DFT results

[r²SCAN] zinc scandium gallium oxide Zn3ScGaO6 (space group R3m, #160): refractive indices for light polarised (across c) = 2.019, refractive indices for light polarised (along c) = 1.998
[r²SCAN] tetragonal Na3PS4 (space group P-42_1c, #114): refractive indices for light polarised (across c) = 1.969, refractive indices for light polarised (along c) = 1.957
[r²SCAN] bismuth magnesium indium oxide BiMg2InO6 (space group R3, #146): refractive indices for light polarised (across c) = 2.135, refractive indices for light polarised (along c) = 2.118
[r²SCAN] barium niobium oxide Ba5Nb2O10 (space group Cmc2_1, #36): refractive indices for light polarised (along a) = 1.988, refractive indices for light polarised (along b) = 2.007, refractive indices for light polarised (along c) = 2.050
[r2SCAN and r2SCAN+rVV10] WMo2Se2S4 (space group P3m1): refractive indices for light polarised (across c) = 3.782, refractive indices for light polarised (along c) = 2.284
[r²SCAN] MgHgSe2 (space group Pmn21): refractive indices for light polarised (along a) = 2.674, refractive indices for light polarised (along b) = 2.558, refractive indices for light polarised (along c) = 2.545
[r²SCAN] yttrium gallium sulfide Y3GaS6 (space group Cmc2_1, #36): refractive indices for light polarised (along a) = 2.437, refractive indices for light polarised (along b) = 2.404, refractive indices for light polarised (along c) = 2.465
[r²SCAN] barium strontium zirconium oxide BaSr3Zr4O12 (space group Pm, #6): refractive indices for light polarised (along b) = 2.072, refractive indices for light polarised (at θ = 16° from z and φ = 0° from x) = 2.073, refractive indices for light polarised (at θ = 74° from z and φ = 180° from x) = 2.083
[r²SCAN] LiBaB3S6 (space group Cc): refractive indices for light polarised (at θ = 15° from z and φ = 180° from x) = 1.744, refractive indices for light polarised (along b) = 2.103, refractive indices for light polarised (at θ = 75° from z and φ = 0° from x) = 2.113
[r2SCAN and r2SCAN+rVV10] AlSiAsS (space group P3m1, #156): refractive indices for light polarised (across c) = 2.836, refractive indices for light polarised (along c) = 2.268
[r²SCAN] AgIn3Se5 (space group P1): refractive indices for light polarised (at θ = 13° from z and φ = 134° from x) = 2.706, refractive indices for light polarised (at θ = 82° from z and φ = 5° from x) = 2.748, refractive indices for light polarised (at θ = 80° from z and φ = −87° from x) = 2.776
[r²SCAN] tungsten molybdenum selenide W2MoSe6 (space group P3m1, #156): refractive indices for light polarised (across c) = 3.803, refractive indices for light polarised (along c) = 2.366
[r²SCAN] SnGeSi2 (space group I-42d): refractive indices for light polarised (across c) = 3.773, refractive indices for light polarised (along c) = 3.755
[r²SCAN] calcium zinc oxide Ca2ZnO3 (space group Cmc2_1, #36): refractive indices for light polarised (along a) = 1.849, refractive indices for light polarised (along b) = 1.834, refractive indices for light polarised (along c) = 1.854
[r²SCAN] LiVO5Te (space group P2_12_12_1, #19): refractive indices for light polarised (along a) = 2.109, refractive indices for light polarised (along b) = 2.017, refractive indices for light polarised (along c) = 2.158
[r²SCAN] BaCaTi2N4 (space group P4mm): refractive indices for light polarised (across c) = 2.828, refractive indices for light polarised (along c) = 2.633
[r²SCAN] AgCu2TaSe4 (space group P-42m): refractive indices for light polarised (across c) = 2.533, refractive indices for light polarised (along c) = 2.412
[r²SCAN] zinc indium gallium oxide Zn3InGaO6 (space group R3m, #160): refractive indices for light polarised (across c) = 2.030, refractive indices for light polarised (along c) = 2.027
[r²SCAN] Sc2(SeO3)3·3H2O (space group R3c, #161): refractive indices for light polarised (across c) = 1.712, refractive indices for light polarised (along c) = 1.757
[r²SCAN] Ta3O6N (space group Cm): refractive indices for light polarised (at θ = 23° from z and φ = 0° from x) = 2.273, refractive indices for light polarised (along b) = 2.282, refractive indices for light polarised (at θ = 67° from z and φ = 180° from x) = 2.284
[r²SCAN] CoAl3O6 (space group R3): refractive indices for light polarised (across c) = 2.037, refractive indices for light polarised (along c) = 2.034
[r²SCAN] RbGeIO6 (space group P312, #149): refractive indices for light polarised (across c) = 1.766, refractive indices for light polarised (along c) = 1.538
[r2SCAN and r2SCAN+rVV10] silver gallium aluminum selenide Ag2GaAlSe4 (space group I-4, #82): refractive indices for light polarised (across c) = 2.636, refractive indices for light polarised (along c) = 2.584
[r²SCAN] Na2Ca2C3O9 (space group Amm2, #38): refractive indices for light polarised (along a) = 1.579, refractive indices for light polarised (along b) = 1.584, refractive indices for light polarised (along c) = 1.546 [expt.: refractive index 1.555 (shortite, at 589 nm, single listed index)]